Computed values

the (110) tetragonal NbW4 surface (space group I4/mmm) (4.5 Å film) was studied in GGA-PBEsol, where its density of states within about 0.2 eV of the Fermi level equals 1.115 states/eV per atom.
The (001) surface of rock-salt TiN (space group Fm-3m) (10.6 Å film) was studied in PW91, where its density of states within about 0.2 eV of the Fermi level equals 0.441 states/eV per atom.
the (100) orthorhombic Ru2CoCuAl2 surface (space group Cmmm) (6.2 Å film) was studied in r²SCAN, where its density of states within about 0.2 eV of the Fermi level equals 0.771 states/eV per atom, its spin polarisation near the Fermi level equals -17.17 % and its largest spin moment on one atom equals 1.918 μB.
Within DFT-LDA, a 2D sheet of monoclinic ordered WSe0.25Te1.75 (space group Pm) (2 layers) is found to have a density of states within about 0.2 eV of the Fermi level of 0.223 states/eV per atom.
the (0001) CrSi2-type tantalum digermanide surface (6.7 Å film) was studied in GGA-PBE, where its density of states within about 0.2 eV of the Fermi level equals 0.938 states/eV per atom.
trigonal HfTa2C3 (space group P-3m1) was studied in DFT-LDA, where its density of states within about 0.2 eV of the Fermi level equals 0.277 states/eV per atom.
A thin film exposing the (001) face of copper (about 11 Å thick) was studied in rSCAN (remark: doubtful), where its density of states within about 0.2 eV of the Fermi level equals 0.276 states/eV per atom.
A 2D sheet of orthorhombic TiMoTe4 (space group Pmn21) (2 layers) was studied in vdW-DF-cx, where its density of states within about 0.2 eV of the Fermi level equals 0.651 states/eV per atom.
Within PBE+D3(BJ), a 2D sheet of rhombohedral PtTe (space group R-3m) (1 layer) is found to have a density of states within about 0.2 eV of the Fermi level of 0.596 states/eV per atom.
1T-titanium(IV) selenide (space group P-3m1) was studied in SCAN, where its density of states within about 0.2 eV of the Fermi level equals 0.241 states/eV per atom and its mean Fermi velocity equals 3.949 10⁵ m/s.
Within GGA-PBEsol, the (110) surface of Heusler TiCo2Sn (space group Fm-3m) (4.2 Å film) is found to have a density of states within about 0.2 eV of the Fermi level of 1.043 states/eV per atom and a largest spin moment on one atom of 0.000 μB.
Within rVV10, the (11-20) hexagonal RuIr surface (space group P-6m2) (9.6 Å film) is found to have a density of states within about 0.2 eV of the Fermi level of 1.415 states/eV per atom.
Within GGA-PBE, the (010) orthorhombic HfVSi4 surface (space group Amm2) (3.6 Å film) is found to have a density of states within about 0.2 eV of the Fermi level of 1.242 states/eV per atom.
Within DFT-LDA, the (11-20) rhombohedral Zr3NbC4 surface (space group R-3m) (4.9 Å film) is found to have a density of states within about 0.2 eV of the Fermi level of 0.468 states/eV per atom.
Within AM05, the (11-20) surface of L11 PtCu (space group R-3m) (9.6 Å film) is found to have a density of states within about 0.2 eV of the Fermi level of 0.603 states/eV per atom.
A thin film exposing the (100) face of ordered PtGe0.5Si0.5 (about 7 Å thick ({110} on the underlying tetragonal axes)) was studied in SCAN, where its density of states within about 0.2 eV of the Fermi level equals 0.236 states/eV per atom.
Within r²SCAN, the (001) surface of tetragonal LaC2 (space group I4/mmm) (6.5 Å film) is found to have a density of states within about 0.2 eV of the Fermi level of 0.305 states/eV per atom.
Within GGA-PBEsol, cubic Sc3Al (space group Pm-3m) is found to have a density of states within about 0.2 eV of the Fermi level of 1.369 states/eV per atom and a mean Fermi velocity of 2.360 10⁵ m/s.
A thin film exposing the (010) face of TiGeSi (about 9 Å thick (on the ordered crystal's own axes)) was studied in r²SCAN, where its density of states within about 0.2 eV of the Fermi level equals 0.688 states/eV per atom.
Within r²SCAN, tetragonal NbSiAs (space group P4/nmm) is found to have a density of states within about 0.2 eV of the Fermi level of 0.190 states/eV per atom.
Within optB88-vdW, the (100) surface of WMoSi4 (space group C2/m) (7.8 Å film) is found to have a density of states within about 0.2 eV of the Fermi level of 0.471 states/eV per atom.
Within DFT-LDA, the (100) tetragonal Ag2NiSn surface (space group P4/nmm) (6.3 Å film) is found to have a density of states within about 0.2 eV of the Fermi level of 0.639 states/eV per atom.
Within r2SCAN+rVV10, a sheet of WMoTe4 (space group Pmn21) (1 layer) is found to have a density of states within about 0.2 eV of the Fermi level of 0.136 states/eV per atom.
Within DFT-LDA, the (100) tetragonal V3B2 surface (space group P4/mbm) (8.5 Å film) is found to have a density of states within about 0.2 eV of the Fermi level of 0.706 states/eV per atom.